- hydrolytic cleavage of the silicon–germanium bond of the SiGe model compound SiH(SiH₃)₂-GeH₃ by H2O in an aqueous medium, direct mechanism in pure water, no adduct, 3 extra explicit H2O: ωB97M-V/SMD//B3LYP-D4 (remark: this method missed its lab check) Gibbs energy of the reactant complex relative to the separated reactants (25 °C) 23.4 kJ/mol, Gibbs energy of the first transition state relative to the separated reactants (Si-O forms and Si-Ge breaks, 25 °C) 133.6 kJ/mol, Gibbs energy of the first intermediate relative to the separated reactants (with the bond broken and a new group on the center, 25 °C) 132.5 kJ/mol, Gibbs energy of the second intermediate relative to the separated reactants (with the bond broken and a new group on the center, 25 °C) 111.7 kJ/mol, Gibbs energy of the third transition state relative to the separated reactants (2 H transfers, 25 °C) 114.1 kJ/mol, Gibbs energy of the product complex relative to the separated reactants (25 °C) -18.3 kJ/mol
- a-InGaZnO₄ obtained at a quenching rate of 3 K ps⁻¹, In atom (bonded to 6 O; 3.38 Å from the defect) at interstitial H (charge -1; as H on metal; nearest metals Zn at 1.8 Å, In at 1.9 Å, Zn at 2.5 Å, In at 3.4 Å and Zn at 3.5 Å): LAK on r²SCAN geometries (remark: such values missed their lab check, which had only other elements; a learned potential made the glass; usually not the lowest form at this charge; includes a lasting rearrangement of the glass) quadrupole coupling C_Q of ¹¹⁵In 217 MHz
- amorphous gallium zinc oxide with an atomic Ga:Zn ratio of 1:1, O atom (bonded to 2 Ga and 1 Zn; 3.84 Å from the defect) at interstitial H (charge +1; as a hydroxyl; nearest metals Ga at 2.4 Å, Ga at 2.5 Å, Ga at 2.5 Å, Zn at 2.6 Å and Zn at 2.7 Å): LAK on r²SCAN geometries (remark: such values missed their lab check; a learned potential made the glass) quadrupole coupling C_Q of ¹⁷O -3.23 MHz
- clean (-111) surface of monoclinic HfO₂, ordered monolayer of the thiol C7H8S (R-SH → RS* + H*, R = benzyl, H* on a surface anion): optB88-vdW on rev-vdW-DF2 geometries (remark: this kind of calculation missed its lab check; at one density or more, protons moved, so the layer isn't quite the equation's product) packing density with the lowest energy per molecule (out of 2.29 and 4.58) 2.29 molecules/nm²
- Ru in No. 225, Ru-site Pd at the (111) ISF: r²SCAN (VASP) (remark: this method missed its lab check) change in the fault energy per 1% of sites (estimated for a dilute random solution) 22.6 mJ/m²
- two-atom system of uncharged Mn and Ta in free space, head-on approach along the lowest potential curve found, at the stated c.m. energy: scalar-relativistic Hartree-Fock (remark: not checked against measurements) distance of closest approach (at 300 eV) 0.839 Å, distance of closest approach (at 1000 eV) 0.632 Å, distance of closest approach (at 3000 eV) 0.4565 Å
- α-Al₂O₃ in No. 167, Be_{Al}, charge +1, C1 but nearly C3 symmetry, local vibrational mode: the highest of 2: HSE06 at r²SCAN's lattice (remark: its lab check passed, but had no case like this; may lie within the host's longitudinal optical band) harmonic wavenumber 940 cm-1
- OH-terminated amorphous SiO₂ (4.1 OH nm⁻²), reaction [C4H10O3P]* + Ru(chd)(CO)3 → [C4H10O3P]Ru(chd)(CO)2* + CO (Ru(chd)(CO)3 = tricarbonyl(1,3-cyclohexadiene)ruthenium) at a full inhibitor layer of butylphosphonic acid (bound by BuPO3H2 + OH* → PC4H10O3* + H2O; 3.4 per nm²), less one molecule per cell,, 1.45 nm² surface unit cell: rev-vdW-DF2//r²SCAN+rVV10 (remark: not checked against measurements; one patch of a glass that a learned potential made; the slab has a lower form) reaction energy (from the separated reactants to the adsorbed products) 0.62 eV, reaction energy (from the separated reactants to the separated products) 0.81 eV